First-principles data

Formula & Symmetry & Case & Functional & Remark & E$_{vac}$ − E$_{VBM}$ [eV] \\
\hline
PtBiS & P213 & (001) surface, 6.3 Å film & r2SCAN & - & 4.7 \\
CaZn2Sb2 & P-3m1 & (10-11) surface, 13.6 Å film & LDA & - & 4.1 \\
ordered PtS$_{1.5}$Se$_{0.5}$ & - & tellurium substitutional on sulfur (TeS) (site 1 of 3) in a sheet, 8.33% Te doping & PBEsol & doubtful & 5.8 \\
La$_{3}$NPSb & P2$_{1}$/m & (001) face, 9.2 Å thick layer & r2SCAN & - & 2.9 \\
RbSrSb & P4/nmm & (100) surface, 14.0 Å film & HSEsol & - & 3.5 \\
SnGeSb$_{4}$Te$_{8}$ & Pm & 2D slab, 1-layer & PBEsol+D3 & doubtful & 5.2 \\
RbIn$_{4}$I$_{5}$ & I4/m & (110) face, 7.7 Å thick layer & HISS & - & 5.8 \\
RbKSe$_{5}$ & Cm & (010) face, 8.4 Å thick layer & PBEsol & - & 4.4 \\
K$_{2}$Sn$_{3}$Te$_{5}$ & C2/m & (100) face, 13.6 Å thick layer & MS0 & - & 3.8 \\
Ba$_{2}$SbSnP & P2$_{1}$/m & (100) face, 22.1 Å thick layer & LDA & - & 2.8 \\
SiP & - & Ge substituting for Si in a sheet, 1 in 32 & r2SCAN & - & 6.2 \\
Si$_{2}$Te & - & 2D slab & MS2 & - & 4.3 \\
ordered FrBr$_{0.8}$I$_{0.2}$ & Immm & (100) face, 10.5 Å thick layer & PBEsol & - & 5.0 \\
In$_{2}$Ga$_{4}$Te$_{5}$Se & Cm & 2D slab, 2L & r²SCAN+D3(BJ)+SOC & doubtful & 5.1 \\
In$_{2}$SiS$_{3}$ & P$\bar{1}$ & 2D slab, 2L & rVV10 & - & 5.0 \\
matlockite-type BaFI & P4/nmm & (100) face, 9.2 Å thick layer & r2SCAN & - & 5.4 \\